First-principles data

formula  space group  case  method  remark  result
YAg₂SbS₄  P2/m  mobile electrons  r2SCAN+SOC  The undoped crystal's own electrons and holes change the coefficient by 10 μV/K or more up to 10¹⁸ per cm³ at 600 K and up to 10¹⁹ at 900 K, and the second set's often at heavier doping and lower temperature too. Those values hang on the gap, and on giving electrons and holes the same relaxation time. r2SCAN usually makes a gap too narrow. HSE06 gives these bands a gap of 0.79 eV  peak τ-scaled power factor σS²/τ at 300 K under the constraint abs(S) ≥ 100 μV K⁻¹ 6.0 ×10¹⁰ W/(m K² s); peak τ-scaled power factor σS²/τ at 600 K under the constraint abs(S) ≥ 100 μV K⁻¹ 45 ×10¹⁰ W/(m K² s)
ordered Mg₀.₂Hg₀.₈Te  I4̄m2  valence-band holes  r2SCAN+SOC  The undoped crystal's own electrons and holes change the coefficient by 10 μV/K or more up to 10¹⁹ per cm³ at 300 K, up to 10¹⁹ at 600 K and up to 10²⁰ at 900 K, and the second set's often at heavier doping and lower temperature too. Those values, of which some even have their sign reversed, hang on the gap, and on giving electrons and holes the same relaxation time. r2SCAN usually makes a gap too narrow. HSE06 gives these bands a gap of 0.22 eV  peak τ-scaled power factor σS²/τ at 300 K 3.9 ×10¹⁰ W/(m K² s); peak τ-scaled power factor σS²/τ at 600 K 11 ×10¹⁰ W/(m K² s); peak τ-scaled power factor σS²/τ at 900 K 21 ×10¹⁰ W/(m K² s)
ZnWN₂  P6₃/mmc  mobile electrons  r2SCAN+SOC  The undoped crystal's own electrons and holes change the coefficient by 10 μV/K or more up to 10¹⁸ per cm³ at 600 K and up to 10¹⁹ at 900 K, and the second set's often at heavier doping and lower temperature too. Those values hang on the gap, and on giving electrons and holes the same relaxation time. r2SCAN usually makes a gap too narrow. HSE06 gives these bands a gap of 0.95 eV  peak τ-scaled power factor σS²/τ at 300 K 17 ×10¹⁰ W/(m K² s); peak τ-scaled power factor σS²/τ at 600 K 48 ×10¹⁰ W/(m K² s); peak τ-scaled power factor σS²/τ at 900 K 82 ×10¹⁰ W/(m K² s)
TlCl₂  I4₁/a  mobile electrons  HSE06+SOC  -  peak τ-scaled power factor σS²/τ at 300 K 16 ×10¹⁰ W/(m K² s); peak τ-scaled power factor σS²/τ at 600 K 27 ×10¹⁰ W/(m K² s); peak τ-scaled power factor σS²/τ at 900 K 29 ×10¹⁰ W/(m K² s)